At the r2SCAN+rVV10 level, ZrO$_{2}$ with the monoclinic P21/c structure, Sr acceptors on 3.12% of the cation sublattice, O-site vacancies (1.56%) providing charge compensation (epitaxial constraint: polar phase (111), biaxial strain +3%, orientation of lowest energy for this phase, 1 SQS, Zr$_{31}$SrO$_{63}$) (remark: not checked against measurements) shows a shortest pseudocubic lattice parameter of 5.011 angstrom, a second-longest pseudocubic lattice parameter of 5.180 angstrom and a maximum pseudocubic lattice parameter of 5.370 angstrom.
According to r2SCAN+rVV10, monoclinic (P21/c) ZrO2 with La on 6.25% of the cation sites and compensating vacancies on 1.56% of the O sites (clamped to the polar phase's (001) plane at -1% biaxial strain, in its own lowest orientation, one quasi-random Zr30La2O63 cell) (remark: not checked against measurements) has a shortest pseudocubic lattice parameter of 5.036 angstrom, a second-longest pseudocubic lattice parameter of 5.247 angstrom and a maximum pseudocubic lattice parameter of 5.329 angstrom.
According to DFT (LDA), non-polar orthorhombic (Pbcn) HfO2 with Zr on 25% of the cation sites (stress-free, one quasi-random Hf24Zr8O64 cell) has a shortest pseudocubic lattice parameter of 4.907 angstrom, a second-longest pseudocubic lattice parameter of 5.146 angstrom and a maximum pseudocubic lattice parameter of 5.631 angstrom.
According to DFT-HSE06, tetragonal (P42/nmc) HfO2 with Fe on 18.8% of the cation sites and compensating vacancies on 4.69% of the O sites (stress-free, one quasi-random Hf26Fe6O61 cell) (remark: not checked against measurements; the tetragonal cell is distorted, and is tetragonal only on average) has a shortest pseudocubic lattice parameter of 5.030 angstrom, a second-longest pseudocubic lattice parameter of 5.075 angstrom and a maximum pseudocubic lattice parameter of 5.136 angstrom.